Computed values

isolated slab with 8 metal-atom layers built from bulk P21/c HfO<sub>2</sub> in the (101) orientation, bare surfaces
functional: r²SCAN+rVV10
remark: not checked against measurements
average metal–oxygen bond distance for surface O bonded to 2 cations: 1.98 Å
average net atomic charge (Bader) of surface oxygen with 2 cation neighbors: -1.26 e
average metal–oxygen bond distance for surface O bonded to 3 cations: 2.11 Å
average net atomic charge (Bader) of surface oxygen with 3 cation neighbors: -1.32 e
average metal–oxygen bond distance for surface O bonded to 4 cations: 2.18 Å
average net atomic charge (Bader) of surface oxygen with 4 cation neighbors: -1.36 e

free-standing ZrO<sub>2</sub> slab (parent phase: polar orthorhombic Pca21, orientation: (011), cation layers: 8), polar axis c, in-plane lattice relaxed, with areas as cut, with 1 × (OH⁻ added on the positive face and H⁺ added on the negative face) per 38 Å² cell
functional: r²SCAN+rVV10
remark: not checked against measurements
⟨d<sub>M</sub>–O⟩ for μ_2-O at the negative polar surface: 2.05 Å
⟨q<sub>Bader</sub>⟩ of O bound to 2 cations at the P− face: -1.30 e
⟨d<sub>M</sub>–O⟩ for μ_3-O at the negative polar surface: 2.12 Å
⟨q<sub>Bader</sub>⟩ of O bound to 3 cations at the P− face: -1.31 e
mean metal–OH distance for OH bonded to 2 metal atoms at the negative polar face: 2.22 Å
average Bader charge of OH coordinated to 2 cations on the negatively polarized surface: -0.72 e

freestanding anatase-phase (I41/amd) TiO<sub>2</sub> nanosheet with (110) faces and 4 cation layers, bare surfaces
functional: r²SCAN+rVV10
remark: not checked against measurements
average metal–oxygen bond distance for surface O bonded to 2 cations: 1.84 Å
average net atomic charge (Bader) of surface oxygen with 2 cation neighbors: -1.08 e
average metal–oxygen bond distance for surface O bonded to 3 cations: 1.96 Å
average net atomic charge (Bader) of surface oxygen with 3 cation neighbors: -1.16 e

isolated slab with 4 metal-atom layers built from bulk P21/c Hf<sub>0.5</sub>Zr<sub>0.5</sub>O<sub>2</sub> in the (001) orientation, ordering: alternating Hf/Zr planes, in-plane lattice: relaxed, areas: as cut, adsorbates: none
functional: r²SCAN+rVV10
remark: not checked against measurements; the film left that phase as it relaxed, and what it became depends on the search
average metal–oxygen bond distance for surface O bonded to 2 cations: 1.97 Å
average net atomic charge (Bader) of surface oxygen with 2 cation neighbors: -1.24 e
average metal–oxygen bond distance for surface O bonded to 4 cations: 2.22 Å
average net atomic charge (Bader) of surface oxygen with 4 cation neighbors: -1.37 e